Computed values

With PET-OMat-S (machine-learned potential), we obtain for LuZrN2 (P4/mmm) a lowest optical phonon at the zone centre (negative if imaginary) of 170.1 cm⁻¹.

With HSE03, we obtain for Pd2Au2Al (I4/mmm) a density of states within about 0.2 eV of the Fermi level of 0.270 states/eV per atom.

Calculations on In7AsSb6 (I-4m2) with r2SCAN meta-GGA yield a volume of 34.2 Å³/atom.

With r2SCAN meta-GGA, we obtain for Au5PtRhFe (Pmm2) a density of 17.11 g/cm³, a mean distance to the nearest neighbour of 2.739 Å, a lattice constant a of 3.931 Å, a lattice constant b of 4.137 Å, a lattice constant c of 7.986 Å and a mean distance from the Rh site to its 12 nearest neighbours of 2.810 Å.

With BLYP, we obtain for A15 V3Ge (Pm-3n) a density of states within about 0.2 eV of the Fermi level of 1.604 states/eV per atom.

With r2SCAN meta-GGA, we obtain for Sn2Ge3Se5 (Immm) (+3% biaxial strain parallel to (001), zero out-of-plane strain) an energy relative to the unstrained cell of 17.13 meV/atom and a mean in-plane stress, positive in tension of 3.650 GPa.

Calculations on C9H4Cl3IO (P-1) (at 6 GPa) with r2SCAN+D3(BJ) yield a hole mass (harmonic mean over directions) of 1.979 m_e.

With rSCAN, we obtain for eitelite MgNa2C2O6 (remark: doubtful) a hole mass (harmonic mean over directions) of 6.428 m_e.